Calculated properties

Q: What does r²SCAN give for an O atom (bonded to 3 In and 1 Zn; 3.99 Å from the defect) at an O vacancy (charge 0; the missing O was bonded to 3 In and 1 Zn; nearest metals Zn at 1.8 Å, In at 1.8 Å, In at 2.5 Å, In at 2.7 Å and Zn at 3.8 Å) in amorphous In-Zn oxide (In:Zn = 2:1) (remark: not checked against measurements; a learned potential made the glass; with the core hole its sign may differ)?
A: The initial-state O 1s binding-energy shift (relative to its element's mean in the defect-free film) is -0.20 eV and the initial-state O 1s binding-energy shift (relative to the same atom without the defect) is -0.43 eV.

Task: estimate the r²SCAN result for Co on the Mo site at the tetragonal MoSi2(110)/Si-terminated 3C-SiC(111) coincidence interface (substitutional on Mo (3.4 Å from the interface plane, one solute per 0.71 nm²), 4:9 commensurate cells, misorientation 0.1°, SiC strains -2% and -2.3%) (remark: not checked against measurements; an idealized interface, with no sites tried inside the SiC).
Answer: segregation energy from a substitutional site in bulk MoSi2 (negative if bound) -0.30 eV

Task: estimate the HSE06 on r2SCAN geometries result for an O atom (bonded to 2 Ga and 1 Zn; 1.87 Å from the defect) at interstitial H (charge -1; as a hydroxyl; nearest metals Ga at 2.3 Å, Zn at 2.4 Å, Ga at 2.6 Å, Ga at 2.7 Å and Zn at 2.8 Å) in amorphous Ga-Zn mixed oxide with a molar Ga-to-Zn ratio of 1:2 (remark: such values missed their lab check; a learned potential made the glass; it may ionize in a larger cell; metals trap two of the electrons, and in HSE06 such forms are almost never as stable as charge +1).
Answer: quadrupole coupling C_Q of ¹⁷O 5.71 MHz

Task: estimate the r²SCAN result for a Zn atom (bonded to 4 O; to 5 O without the defect; 2.42 Å from the defect) at interstitial H (charge -1; as a hydroxyl; nearest metals Zn at 2.4 Å, Zn at 2.5 Å, Zn at 2.7 Å, Zn at 2.8 Å and In at 2.8 Å) in amorphous In-Zn oxide (In:Zn = 1:5) (remark: not checked against measurements; a learned potential made the glass; it may ionize in a larger cell; metals trap two of the electrons, and in HSE06 such forms are almost never as stable as charge +1; includes a lasting rearrangement of the glass; without the cell's charged background, about 0.2 eV higher per unit of positive charge; with the core hole its sign may differ).
Answer: initial-state Zn 1s binding-energy shift (relative to its element's mean in the defect-free film) 0.47 eV and initial-state Zn 1s binding-energy shift (relative to the same atom without the defect) 0.51 eV

Task: estimate the ωB97X-D3(BJ) result for gaseous Co(CO)(NO)(thf)⁺ (doublet, cation of: carbonyl(nitrosyl)(tetrahydrofuran)cobalt).
Answer: Co-C distance (center to ligand) 1.947 Å, Co-N distance 1.797 Å, Co-O distance (center to ligand) 1.948 Å, C-Co-N angle 103 degrees, C-Co-O angle 133 degrees and N-Co-O angle 124 degrees

Task: estimate the rev-vdW-DF2 result for the band of the C-H stretch of CH2 bonded to C and two Rh (the lower in wavenumber of 2 such; one mode per cell) at the reacting site before the step Et* + H* → C2H6 (earlier: C2H6 dissociates at a bond to H) on Rh(111) (clean) (in-plane cell area of 1.0 nm²) (remark: not checked against measurements).
Answer: infrared intensity (per cell, field normal to the surface) 7.0 km/mol

Task: estimate the PBEsol ΔSCF on r2SCAN+rVV10 geometries result for a Ti atom (in C6H18N3Ti; bonded to 3 N, and to Ta of the surface) of the adsorbed product of the step Ti(NMe2)4 → Ti(NMe2)3* + NMe2* on Ta(110) (clean surface) (0.81 nm⁻² coverage) (remark: its lab check passed, but had no case like this; its calibration, in a metal, may not carry over; the product may have lower forms; less sure for a transition metal in a compound).
Answer: core-level Ti 2p3/2 binding energy (from the Fermi level, calibrated to one measured line) 454.32 eV

Q: What does GGA-PBEsol give for Ru/V(110), single adatom at a close-packed step (remark: the same calculation in r2SCAN+rVV10 missed its lab check on metal adatoms)?
A: The adsorption energy at the step's foot, from the free atom (negative if bound) is -8.330 eV.

Q: What does B2GP-PLYP-D3(BJ)//ωB97X-D3(BJ) give for LaCl3(thf) → LaCl3 + thf in the gas phase (thf: tetrahydrofuran) (remark: not checked against measurements)?
A: The bond dissociation energy at 0 K is 1.49 eV.

Q: What does vdW-DF2 give for Zr(NEtMe)4 adsorbed on bare Al(111) (adsorbed without dissociation, 0.69/nm²)?
A: The shortest bond from adsorbate N to surface Al is 2.01 Å.

Task: estimate the rev-vdW-DF2 result for a van der Waals heterostructure of monolayer MoS2 on polar monolayer Al2Se3 (α-In2Se3 structure) ((2×2)/(√3×√3)R30° supercell, polar layer strained to match, polarization pointing away from MoS2 on its octahedral side) (remark: not checked against measurements; sensitive to the choice of valence shells).
Answer: interlayer binding energy 16.81 meV/Å² and interlayer spacing between the facing atomic planes 3.380 Å

Q: What does r2SCAN+rVV10 give for the band of the O-C stretch of CH3 bonded to O (2 modes per cell) at the reacting site after the step N-H* + SiPh(OMe)3 → N-SiPh(OMe)2* + MeOH on NH2/NH-terminated β-Si3N4(0001) (6.0 NH2 nm⁻², 6.0 NH nm⁻²) (in-plane cell area of 1.5 nm²) (remark: the product may have lower forms)?
A: The mean length of the stretching bonds is 1.424 Å, the Cartesian force constant between the bond's two atoms (along the bond) is 20.8 eV/Å² and the share of the named motion in the band is 75 %.

Task: estimate the ωB97M-V//r2SCAN+rVV10 result for the reaction Co(CO)3(NO) → Co(CO)2(NO)* + CO (neutral ligand's displacement) on SiO2(101) surface (α-cristobalite) bearing 4.9 OH/nm² as single silanols (A = 1.63 nm² per surface cell) (remark: not checked against measurements; its electronic state is in doubt).
Answer: adsorption energy before reaction (negative if bound) -0.51 eV, reaction energy (from the separated reactants to the separated products) 0.35 eV, reaction energy (from the separated reactants to the adsorbed products, before desorption) 0.18 eV and desorption energy of the gaseous product 0.17 eV

Q: What does RPBE//r2SCAN+rVV10 give for the reaction GeH3C4H9(g) → GeH2C4H9* + H* (dissociative adsorption; GeH2C4H9 goes to the Si adatom and H to the Si rest atom) at an adatom and the nearest rest atom (bare Si and bare Si) on clean Si(111)-2x2, adatom model (A = 1.54 nm² per surface cell) (remark: not checked against measurements)?
A: The adsorption energy before reaction (negative if bound) is 0.26 eV and the reaction energy (from the separated reactants to the product) is -1.36 eV.

Q: What does LAK ΔSCF on r2SCAN geometries give for an O atom (neighbours Ga at 1.86 Å (which has 4 O), In at 2.08 Å (5 O), In at 2.09 Å (6 O)) in amorphous mixed oxide of indium, gallium and zinc in the atomic proportions 2:3:1 (pristine, quenched model 5) (remark: not checked against measurements; a learned potential made the glass)?
A: The core-level O 1s binding-energy shift (relative to its element's mean in the defect-free film) is -0.20 eV.

Q: What does r2SCAN on HSE06 geometries give for Tc at a substitutional site in diamond (C) (charge 0, spin 1/2, about D2d symmetry, nucleus: C with 4 C at 1.54 to 1.56 Å, 2.96 Å from the atom with the most spin, mean of 8 alike)?
A: The net spin on the atom (in its Voronoi cell) is -0.001 electrons.